Simulation summary

Compound & Symmetry & System & Method & Remark & Final-state energy for H$_2$O dissociation onto adjacent sites (r2SCAN) [eV] \\
\hline
B11 TiAg & - & (001) surface plane & r²SCAN & on (001), O next to Ag, H to Ag and Ti & 0.49 \\
tetragonal Ti$_4$TaN$_4$ & #87 & (001) surface plane & r²SCAN & on (001), O next to Ta, H to N & -0.53 \\
tetragonal Sc$_4$NiIr$_3$ & #139 & (114) surface plane & r²SCAN & on (114), O next to Ni and Sc, H to Ir & -2.94 \\
HfTa2C2 & Immm & (103) surface & r²SCAN & on (103), next to Hf and Ta & -2.36 \\
monoclinic Zr$_2$Nb$_2$C$_3$ & #12 & (001) surface plane & r²SCAN & on (001), next to Nb and Zr & -4.05 \\
In2Ir2O7 & Fd-3m & (111) surface & r²SCAN & on the second side of (111), O next to Ir, H to O & -0.99 \\
Sc2Zr2N3 & C2/m & (31-1) surface & r²SCAN & on (31−1), next to Sc and Zr & -2.64 \\
trigonal Ta$_4$W$_2$Mo$_3$ & #164 & (11$\bar{2}$0) surface plane & r²SCAN & on (11−20), O next to Mo and Ta, H to Mo, Ta and W & -2.73 \\
monoclinic Fe$_3$Ir$_8$ & #12 & (113) surface plane & r²SCAN & on (113), O next to Fe and Ir, H to Ir & -0.57 \\
orthorhombic FeB & #63 & (111) surface plane & r²SCAN & on (111), next to B and Fe & -0.85 \\
monoclinic Mn$_3$CoB$_4$ & #6 & (101) surface plane & r²SCAN & on the Co side of (101), next to Co and Mn & -2.37 \\
Hf7N8 & P-1 & (212) surface & r²SCAN & on (212), O next to Hf, H to N & -1.62 \\
cubic Ta$_3$Si$_2$N & #213 & (221) surface plane & r²SCAN & on the SiN side of (221), O next to Ta, H to N & -1.80 \\
TaFeB3 & Cmcm & (131) surface & r²SCAN & on (131), O next to Ta, H to B, Fe and Ta & -1.10 \\
tetragonal CaIn$_2$Bi & #123 & (111) surface plane & r²SCAN & on (111), next to Ca and In & -0.46 \\
monoclinic Fe$_6$Ge$_5$ & #12 & (021) surface plane & r²SCAN & on (021), next to Fe and Ge & -0.38 \\
trigonal Fe$_3$Co$_4$Ge$_2$ & #164 & (01$\bar{1}$3) surface plane & r²SCAN & on (01−13), next to Co and Fe & -1.60 \\
rhombohedral Ti$_3$N$_2$ & #167 & (01$\bar{1}$2) surface plane & r²SCAN & on (01−12), O next to Ti, H to N & -1.79 \\
YZr3N4 & C2/m & (101) surface & r²SCAN & on (101), O next to Zr, H to N & -1.09 \\
orthorhombic RhInSb & #64 & (111) surface plane & r²SCAN & on (111), O next to In and Rh, H to Rh & -0.48 \\
orthorhombic Nb$_3$B$_3$C & #63 & (010) surface plane & r²SCAN & on the Nb side of (010), next to Nb & -2.54 \\
Heusler Ru2MnSi & Fm-3m & (110) surface & r²SCAN & on (110), O next to Mn and Ru, H to Ru & -0.81 \\
FeNi5Al2 & Pbam & (041) surface & r²SCAN & on (041), O next to Al, Fe and Ni, H to Ni & -1.79 \\
monoclinic Zr$_3$AsTe$_3$ & #11 & (001) surface plane & r²SCAN & on (001), next to Zr & -0.18 \\
triclinic Co$_3$Ge$_2$Si & #1 & (001) surface plane & r²SCAN & on the second side of (001), O next to Co and Ge, H to Co & -0.18 \\
orthorhombic ErUTe$_4$ & #44 & (011) surface plane & r²SCAN & on the second side of (011), O next to U, H to Te and U & -0.09 \\
güggenite (Cu$_2$MgO$_3$) & - & (110) surface plane & r²SCAN & on (110), O next to Cu and Mg, H to O & -1.69 \\
tetragonal YFe$_4$Al$_8$ & #139 & (100) surface plane & r²SCAN & on the Al side of (100), nearest to Al and Fe & -1.23 \\
orthorhombic TiW$_3$ & #71 & (001) surface plane & r²SCAN & on the TiW side of (001), next to Ti and W & -3.42 \\
HfNbNi6 & Pmm2 & (010) surface & r²SCAN & on the HfNi3 side of (010), O next to Hf, H to Ni & -2.15 \\
Pt4Cu3Ge & I4/mmm & (114) surface & r²SCAN & on (114), next to Cu and Pt & -0.59 \\
ScCoGe & Pnma & (101) surface & r²SCAN & on (101), next to Co and Sc & -3.19 \\